DFT results

r2SCAN+U predicts that Ni3O4 (C2/m) has a heat of formation of -0.91 eV atom⁻¹. r2SCAN+rVV10 gives cesium palladium fluoride (CsPd2F5) (Imma) a bulk modulus B of 45 GPa. DFT (PBE) gives cesium tin iodide (Cs6SnI2) (P4/mnc) a heat of formation of -0.61 eV atom⁻¹. r2SCAN+rVV10 gives B3 Na2 O1 (Cmcm) a magnetization M of 0.00 μB/atom. r2SCAN meta-GGA gives intermetallic GdCu2 (Imma) a mass per unit volume of 8.77 g/cm3 and a cohesive energy E_c of 4.14 eV atom⁻¹. HSE06+D3 predicts that vanadium(V) oxyfluoride (P42nm) has a computed VBM–CBM gap of 5.62 eV. r2SCAN meta-GGA predicts that intermetallic YV4Fe8 (I4/mmm) has a mass per unit volume of 6.97 g/cm3, an energy above the convex hull of competing phases of 79 meV/atom, a cohesive energy E_c of 4.66 eV atom⁻¹ and a DOS at the Fermi level of 0.54 per eV per atom. HSE06 hybrid DFT gives Cu3PS4 (Pmn21) a computed VBM–CBM gap of 2.27 eV. Experiment gives Li2O (Fm-3m) a density of 2.01 g/cm³ (fluorite, X-ray) and a cohesive energy of 4.16 eV per atom. DFT (PBE) predicts that alpha-lithium oxide has a mass per unit volume of 2.00 g/cm3, an energy above the convex hull of competing phases of -901 meV/atom and a cohesive energy E_c of 3.95 eV atom⁻¹. r2SCAN meta-GGA predicts that magnesium nickel boride (MgNi3B2) (P6422) has a heat of formation of -0.39 eV atom⁻¹. r2SCAN meta-GGA predicts that iron nickel arsenide (Fe3NiAs4) (P21/m) has an atomic volume of 14.1 Å3/atom. r2SCAN meta-GGA gives intermetallic SrIr3Be2 (P6/mmm) an atomic volume of 14.8 Å3/atom. r2SCAN+U fit to orders gives rubidium platinum chromium fluoride (RbPtCrF6) (F-43m) a magnon bandwidth W from a fit to the energies of magnetic configurations of 155 meV and a paramagnetic Curie temperature θ_p by total-energy mapping of magnetic orders of 304 K. DFT (PBE) gives lanthanum osmium iodide (La6OsI10) (P-1) a computed lowest direct bandgap of 0.29 eV. r2SCAN meta-GGA predicts that cobalt dioxide (Pnnm) has a max. atomic moment of 0.55 μB, a spontaneous magnetization of 0.46 T, a Fermi-level spin polarization magnitude of 100 % and a ferromagnetic stabilization energy relative to the lowest competing magnetic order of 56 meV per magnetic atom. HSE06 hybrid DFT predicts that LaMnPO (P4/nmm) has a heat of formation of -2.15 eV atom⁻¹. r2SCAN+rVV10 gives magnesium cadmium beryllium telluride (MgCdBe2Te4) (I-42m) a magnetization M of 0.00 μB/atom. r2SCAN meta-GGA predicts that intermetallic Fe5Rh3 (Im-3m) has a mass per unit volume of 9.35 g/cm3, an energy above the convex hull of competing phases of -5 meV/atom, a cohesive energy E_c of 5.17 eV atom⁻¹ and a DOS at the Fermi level of 0.27 per eV per atom. PBEsol+U+V predicts that Ag1 As1 Mn2 Se1 (Cm) (element: Mn) has an average linear-response Hubbard U of 5.47 eV, an average intersite interaction V with the ligands from linear-response theory of 0.21 eV and a d-orbital contribution to the valence band maximum from PBEsol+U+V of 33 %. HSE06 hybrid DFT gives thallium mercury bromide (TlHgBr3) (Pnma) a computed VBM–CBM gap of 2.92 eV. DFT (PBEsol) predicts that Na2 O4 Ra1 Si1 (I-42m) has a magnetization M of 0.00 μB/atom. r2SCAN meta-GGA predicts that intermetallic Sr2AgIn (Fm-3m) has a heat of formation of -0.36 eV atom⁻¹. r2SCAN meta-GGA predicts that As1 Hg1 Li1 O4 (I-4) has a mass per unit volume of 5.60 g/cm3, an energy above the convex hull of competing phases of 39 meV/atom and a cohesive energy E_c of 3.67 eV atom⁻¹. PBEsol+DMFT at 600 K, paramagnetic gives magnesium cobalt oxide (MgCoO3) (R-3) (double counting: following, kelvin: 600) a PM-state E_gap (DMFT) of 0.3 eV, a largest screened local moment along one axis from paramagnetic DMFT of 1.0 μB and a largest DMFT instantaneous on-site magnetic moment (z component) of 1.55 μB. r2SCAN meta-GGA gives lanthanum bismuth iodide (La10Bi5I2) (Cm) a heat of formation of -1.07 eV atom⁻¹. r2SCAN meta-GGA predicts that Cr2NbSbO8 (Imm2) has a mass per unit volume of 5.70 g/cm3, an energy above the convex hull of competing phases of 3 meV/atom and a cohesive energy E_c of 5.55 eV atom⁻¹. DFT (PBE) predicts that cesium sodium telluride (Cs6Na2Te) (Fm-3m) has an atomic volume of 87.8 Å3/atom. r2SCAN meta-GGA predicts that Cl1 Eu1 O4 W1 (C2/m) has a heat of formation of -2.59 eV atom⁻¹. DD-r2SCANH with spin-orbit coupling gives rubidium calcium arsenide (RbCaAs) (P4/nmm) an E_g^dir − E_g (DD-r2SCANH) of 0.16 eV. When MoCl3 (phase not stated) is measured, the formation enthalpy is -392.9 kJ/mol (298 K). r2SCAN+U gives molybdenum trichloride (P-31m) a heat of formation of -1.30 eV atom⁻¹. r2SCAN meta-GGA predicts that lithium platinum silicide (Li2PtSi) (F-43m) has a magnetization M of 0.00 μB/atom. vdW-DF3-opt2 gives sodium barium antimonide (NaBaSb) (P-62m) a magnetization M of 0.00 μB/atom.